the reaction MoNBr3* → MoBr3* + N* on Mo/N-terminated β-Mo2N(001) by rev-vdW-DF2 (remark: this method missed its lab check; the barrier may be far too high, as the path may not begin at the reactant's lowest pose; a reactant or product has no intact minimum; further bonds break past the saddle) => activation barrier relative to the adsorbed reactant 1.26 eV